When the gas-phase dissociative ionization e⁻ + AlMe2(CH2tBu) → AlMe2⁺ + CH2tBu + 2 e⁻ is calculated with r2SCAN-D4//ωB97X-D3(BJ) (remark: not checked against measurements), the thermochemical threshold at 0 K is 9.34 eV.
We ran CCSD(T)//ωB97X-D3(BJ) on the gas-phase ion-pair formation e⁻ + PH(tBu) → PH⁻ + tBu⁺ + e⁻ (remark: not checked against measurements) and found that its thermochemical threshold at 0 K is 8.43 eV.
When the gas-phase dissociative electron attachment e⁻ + Me2NNH2 → CH3NNH2⁻ + CH3 (parent molecule: 1,1-dimethylhydrazine) is calculated with r2SCAN-D4//ωB97X-D3(BJ) (remark: not checked against measurements), the thermochemical threshold at 0 K is 2.51 eV.
When the gas-phase ion-pair formation e⁻ + TiMe2 → TiMe⁺ + CH3⁻ + e⁻ is calculated with CCSD(T)//ωB97X-D3(BJ) (remark: not checked against measurements), the thermochemical threshold at 0 K is 9.14 eV.
We ran PBE0-D3(BJ)//ωB97X-D3(BJ) on the gas-phase ion-pair formation e⁻ + Et2S → CH3CH2SCH2CH2⁺ (rearranged) + H⁻ + e⁻ (parent molecule: diethyl sulfide) (remark: not checked against measurements) and found that its thermochemical threshold at 0 K is 9.59 eV.
When the reaction SnHI₃(g) + e⁻ → SnHI₂(g) + I⁻(g) is calculated with B2GP-PLYP-D3(BJ)//ωB97X-D3(BJ) (remark: not checked against measurements), the thermochemical threshold at 0 K is -0.41 eV.
When the gas-phase ion-pair formation e⁻ + SbMe2(NHMe) → SbMe(NHMe)⁺ + CH3⁻ + e⁻ is calculated with PBE0-D3(BJ)//ωB97X-D3(BJ) (remark: not checked against measurements), the thermochemical threshold at 0 K is 9.02 eV.
When the gas-phase dissociative ionization e⁻ + acnac → CH3CCHC(O)CH3 + NMe⁺ (rearranged) + 2 e⁻ (parent molecule: the neutral radical of the 4-methylamino-3-penten-2-onato ligand) is calculated with B2GP-PLYP-D3(BJ)//ωB97X-D3(BJ) (remark: not checked against measurements), the thermochemical threshold at 0 K is 11.53 eV.
When the gas-phase dissociative ionization e⁻ + C2HF3 → CHF=CF⁺ + F + 2 e⁻ (parent molecule: trifluoroethylene) is calculated with B2GP-PLYP-D3(BJ)//ωB97X-D3(BJ) (remark: this method's mean absolute error is over its lab check's limit; a ground state's spin is unsure), the thermochemical threshold at 0 K is 15.20 eV.
We ran B2GP-PLYP-D3(BJ)//ωB97X-D3(BJ) on the gas-phase dissociative electron attachment e⁻ + BMe(PH3) → B(PH3)⁻ + CH3 (remark: not checked against measurements; a ground state's spin is unsure) and found that its thermochemical threshold at 0 K is 2.98 eV.
We ran PBE0-D3(BJ)//ωB97X-D3(BJ) on the reaction SF₃Br(g) + e⁻ → SF₂Br(g) + F⁻(g) (remark: not checked against measurements) and found that its thermochemical threshold at 0 K is 0.35 eV.
When dissociative electron ionisation of an isolated MoO₂HCl molecule giving neutral Mo(O)HCl, O⁺ and 2 outgoing electrons is calculated with B2GP-PLYP-D3(BJ)//ωB97X-D3(BJ) (remark: not checked against measurements), the thermochemical threshold at 0 K is 20.24 eV.
When dissociative electron attachment to gas-phase NiCl(NH₂) forming NH₂⁻ and NiCl is calculated with PBE0-D3(BJ)//ωB97X-D3(BJ) (remark: not checked against measurements), the thermochemical threshold at 0 K is 2.64 eV.
When PtBr₂⁻ formation through loss of neutral CO in DEA to gaseous PtBr₂(CO) is calculated with CCSD(T)//ωB97X-D3(BJ) (remark: not checked against measurements), the thermochemical threshold at 0 K is -2.01 eV.
When the gas-phase DI channel e⁻ + SnClBr₃ → 2e⁻ + SnClBr₂⁺ + Br is calculated with CCSD(T)//ωB97X-D3(BJ) (remark: not checked against measurements), the thermochemical threshold at 0 K is 11.34 eV.
We ran B2GP-PLYP-D3(BJ)//ωB97X-D3(BJ) on the gas-phase dissociative electron attachment e⁻ + TiCp2Cl2 → TiCpCl2 + Cp⁻ (remark: not checked against measurements) and found that its thermochemical threshold at 0 K is 1.02 eV.